telluronevskite (Bi3TeSe2); r2SCAN+rVV10; shear modulus: 18.7 GPa; Young's modulus: 47.4 GPa; Poisson ratio: 0.27; density: 7.98 g/cm³; hydrostatic bulk modulus: 31.8 GPa; universal anisotropy index: 1.8
Sr6Bi3O2 [I4/mmm]; r2SCAN+rVV10; shear modulus: 18.4 GPa; Young's modulus: 48.1 GPa; Poisson ratio: 0.31; density: 5.83 g/cm³; hydrostatic bulk modulus: 41.7 GPa; universal anisotropy index: 1.7
CsCl-type LaHg [Pm-3m]; r²SCAN; shear modulus: 17.5 GPa; Young's modulus: 47.5 GPa; Poisson ratio: 0.36; density: 9.53 g/cm³; hydrostatic bulk modulus: 55.9 GPa; universal anisotropy index: 0.58
La4SnSe2S [Imma, No. 74]; r2SCAN+rVV10; shear modulus: 38.0 GPa; Young's modulus: 96.2 GPa; Poisson ratio: 0.27; density: 6.11 g/cm³; hydrostatic bulk modulus: 68.3 GPa; universal anisotropy index: 1.8
ordered Mg0.5Zn0.5Te [P-4m2, No. 115]; r2SCAN+rVV10; shear modulus: 17.5 GPa; Young's modulus: 46.3 GPa; Poisson ratio: 0.33; density: 4.66 g/cm³; hydrostatic bulk modulus: 44.6 GPa; universal anisotropy index: 0.75
AuSn4Sb5 [I4/mmm, No. 139]; r2SCAN+rVV10; shear modulus: 27.0 GPa; Young's modulus: 71.1 GPa; Poisson ratio: 0.32; density: 7.81 g/cm³; hydrostatic bulk modulus: 64.8 GPa; universal anisotropy index: 2.9
CaZn2WN4 [Pmn21]; r²SCAN; shear modulus: 49.3 GPa; Young's modulus: 131 GPa; Poisson ratio: 0.33; density: 6.33 g/cm³; hydrostatic bulk modulus: 128 GPa; universal anisotropy index: 0.39
ordered SrIn0.5Ga3.5 [P-4m2, No. 115]; r²SCAN; shear modulus: 27.7 GPa; Young's modulus: 71.3 GPa; Poisson ratio: 0.29; density: 5.90 g/cm³; hydrostatic bulk modulus: 55.5 GPa; universal anisotropy index: 0.63
V2Ni2Rh [C2/m, No. 12]; r²SCAN; shear modulus: 86.8 GPa; Young's modulus: 230 GPa; Poisson ratio: 0.33; density: 8.76 g/cm³; hydrostatic bulk modulus: 222 GPa; universal anisotropy index: 1.2
BiNiTaO6 [P42nm, No. 102]; r2SCAN+U; shear modulus: 79.5 GPa; Young's modulus: 207 GPa; Poisson ratio: 0.30; density: 8.39 g/cm³; hydrostatic bulk modulus: 173 GPa; universal anisotropy index: 1.5
Zn7GaAl4 [P-3m1, No. 164]; r²SCAN; shear modulus: 27.1 GPa; Young's modulus: 73.5 GPa; Poisson ratio: 0.36; density: 5.78 g/cm³; hydrostatic bulk modulus: 84.8 GPa; universal anisotropy index: 4.3
ScMnGe [P-62m, No. 189]; r²SCAN; shear modulus: 66.7 GPa; Young's modulus: 161 GPa; Poisson ratio: 0.21; density: 5.53 g/cm³; hydrostatic bulk modulus: 92.2 GPa; universal anisotropy index: 0.24
Ag2AsSe5 [P1, No. 1]; r2SCAN+rVV10; shear modulus: 7.0 GPa; Young's modulus: 19.1 GPa; Poisson ratio: 0.36; density: 5.20 g/cm³; hydrostatic bulk modulus: 19.5 GPa; universal anisotropy index: 2.4
ordered W0.875Mo0.125 [Im-3m, No. 229]; r²SCAN; shear modulus: 154 GPa; Young's modulus: 397 GPa; Poisson ratio: 0.29; density: 18.1 g/cm³; hydrostatic bulk modulus: 314 GPa; universal anisotropy index: 0.03
CrMnFeSb [F-43m, No. 216]; r²SCAN; shear modulus: 51.5 GPa; Young's modulus: 133 GPa; Poisson ratio: 0.29; density: 8.05 g/cm³; hydrostatic bulk modulus: 104 GPa; universal anisotropy index: 2.9
La4Y3S8 [C2/m, No. 12]; r2SCAN+rVV10; shear modulus: 43.9 GPa; Young's modulus: 111 GPa; Poisson ratio: 0.26; density: 4.84 g/cm³; hydrostatic bulk modulus: 77.9 GPa; universal anisotropy index: 1.5
Y3PtIn3Sn2 [P-62m]; r²SCAN; shear modulus: 26.7 GPa; Young's modulus: 71.3 GPa; Poisson ratio: 0.34; density: 7.90 g/cm³; hydrostatic bulk modulus: 72.1 GPa; universal anisotropy index: 2.1
La2NiIr3Ga4 [P-4m2, No. 115]; r²SCAN; shear modulus: 31.2 GPa; Young's modulus: 86.8 GPa; Poisson ratio: 0.39; density: 10.6 g/cm³; hydrostatic bulk modulus: 134 GPa; universal anisotropy index: 0.46
YFe2C2 [I4/mmm, No. 139]; r²SCAN; shear modulus: 93.8 GPa; Young's modulus: 239 GPa; Poisson ratio: 0.28; density: 6.65 g/cm³; hydrostatic bulk modulus: 176 GPa; universal anisotropy index: 1.0
Ni6AuZn2 [C2/m, No. 12]; r²SCAN; shear modulus: 65.6 GPa; Young's modulus: 176 GPa; Poisson ratio: 0.34; density: 10.6 g/cm³; hydrostatic bulk modulus: 182 GPa; universal anisotropy index: 1.2
Co3NiAs4 [Pm, No. 6]; r²SCAN; shear modulus: 76.5 GPa; Young's modulus: 196 GPa; Poisson ratio: 0.28; density: 8.21 g/cm³; hydrostatic bulk modulus: 150 GPa; universal anisotropy index: 0.30
Rh2WO6 [P42/mnm, No. 136]; r²SCAN; shear modulus: 86.7 GPa; Young's modulus: 234 GPa; Poisson ratio: 0.35; density: 8.31 g/cm³; hydrostatic bulk modulus: 255 GPa; universal anisotropy index: 4.3
C5H10N2O6 [P21, No. 4]; r2SCAN+rVV10; shear modulus: 4.5 GPa; Young's modulus: 12.3 GPa; Poisson ratio: 0.37; density: 1.64 g/cm³; hydrostatic bulk modulus: 15.8 GPa; universal anisotropy index: 7.7
SrY2PdO5 [P4/mbm]; r²SCAN; shear modulus: 51.8 GPa; Young's modulus: 139 GPa; Poisson ratio: 0.34; density: 6.21 g/cm³; hydrostatic bulk modulus: 143 GPa; universal anisotropy index: 1.4